DFT results

## TiTaNiAu (space group P4mm)
r2SCAN results
density of states within about 0.2 eV of the Fermi level: 0.472 states/eV per atom
mean Fermi velocity: 4.570 10⁵ m/s

## CoNiCu₂ (space group P6̄m2), (112̄0) facet, thickness t = 3.7 Å
HSE06 results
density of states within about 0.2 eV of the Fermi level: 0.189 states/eV per atom
spin polarisation near the Fermi level: 4.61 %

## Sc₆As₂S (space group C2/m), (110) facet, thickness t = 14.1 Å
LDA results
density of states within about 0.2 eV of the Fermi level: 1.291 states/eV per atom

## Mn₂CoAl (space group P4mm), (110) facet, thickness t = 4.0 Å
r2SCAN results
density of states within about 0.2 eV of the Fermi level: 0.559 states/eV per atom
largest spin moment on one atom: 3.829 μB

## LaTiSb₂ (space group P4/nmm), (101) facet, thickness t = 11.9 Å
HSE06 results
density of states within about 0.2 eV of the Fermi level: 0.664 states/eV per atom

## WIr₂Ga (space group P4/mmm), (110) facet, thickness t = 10.0 Å
HSE06 results
remark: doubtful
density of states within about 0.2 eV of the Fermi level: 0.447 states/eV per atom

## MgAu₄Zn₂Al (space group R3̄m)
r2SCAN results
density of states within about 0.2 eV of the Fermi level: 0.243 states/eV per atom

## Pt2Pd8Sn (space group C2/m), (001) surface, 11.9 Å film
PBEsol results
density of states within about 0.2 eV of the Fermi level: 1.421 states/eV per atom

## Hf2FeIn (space group P4/mmm), (110) surface, 10.7 Å film
mBEEF results
density of states within about 0.2 eV of the Fermi level: 0.692 states/eV per atom

## Mg5In4Al (space group P4/mmm), (110) surface, 8.9 Å film
HSE06 results
density of states within about 0.2 eV of the Fermi level: 0.362 states/eV per atom

## AgF (silver fluoride) (space group P6₃/mmc), (101̄0) facet, thickness t = 10.6 Å
PBEsol results
density of states within about 0.2 eV of the Fermi level: 0.160 states/eV per atom

## RuIr5 (space group P4/mmm), (110) surface, 5.7 Å film
HSE06 results
remark: doubtful
density of states within about 0.2 eV of the Fermi level: 0.882 states/eV per atom

## Ni₅Ge, film with its surfaces parallel to the (100) planes, approximately 11 Å thick, with Pd on the outermost Ni sites
r2SCAN results
density of states within about 0.2 eV of the Fermi level: 0.806 states/eV per atom
spin polarisation near the Fermi level: -49.28 %
largest spin moment on one atom: 0.553 μB

## VSnPtS₆ (space group Cm)
HSE06+D3(BJ) results
density of states within about 0.2 eV of the Fermi level: 0.090 states/eV per atom
spin polarisation near the Fermi level: 47.01 %
largest spin moment on one atom: 1.246 μB

## OsO2Cl2 (space group I4/mmm), sheet, 3 layers
rMS-RPBEl results
remark: doubtful
density of states within about 0.2 eV of the Fermi level: 0.918 states/eV per atom
largest spin moment on one atom: 0.000 μB

## MgCo4Ge6 (space group I-42m), (001) surface, 12.9 Å film
HISS results
density of states within about 0.2 eV of the Fermi level: 0.161 states/eV per atom

## RuCo₆ (space group R3̄)
GAM results
density of states within about 0.2 eV of the Fermi level: 1.085 states/eV per atom
spin polarisation near the Fermi level: -71.17 %
largest spin moment on one atom: 1.882 μB

## ScAgGa (space group Immm), (100) facet, thickness t = 4.5 Å
r2SCAN+D3(BJ)-ATM results
density of states within about 0.2 eV of the Fermi level: 0.888 states/eV per atom

## YNi₂CuGa₄ (space group R3̄m)
PBEsol results
density of states within about 0.2 eV of the Fermi level: 0.426 states/eV per atom
shear modulus (Hill average): 42.43 GPa
Young's modulus (Hill average): 113.1 GPa
elastic constant C11: 214.2 GPa
elastic constant C12: 96.38 GPa
elastic constant C13: 67.25 GPa

## Sr₂Mn₃As₂O₂ (space group I4/mmm), (100) facet, thickness t = 7.8 Å
HSE06 results
density of states within about 0.2 eV of the Fermi level: 0.217 states/eV per atom
spin polarisation near the Fermi level: 25.52 %
largest spin moment on one atom: 4.126 μB

## Sc₅Ru₄Au (space group P4/mmm)
HSE12 results
density of states within about 0.2 eV of the Fermi level: 0.367 states/eV per atom

## Pd₅Au₂Te (space group I4/mmm), (100) facet, thickness t = 4.1 Å
PBEsol results
density of states within about 0.2 eV of the Fermi level: 0.805 states/eV per atom

## Co₂Ni₂Cu, film with its surfaces parallel to the (101̄0) planes, around 8 Å in thickness, indices relative to the ordered structure's axes, outermost Ni exchanged for Pd
HSE12s results
density of states within about 0.2 eV of the Fermi level: 0.244 states/eV per atom
spin polarisation near the Fermi level: -17.31 %
largest spin moment on one atom: 2.422 μB

## Ti3Pd7 (space group C2/m), (100) surface, 6.9 Å film
r2SCAN+SOC results
density of states within about 0.2 eV of the Fermi level: 0.766 states/eV per atom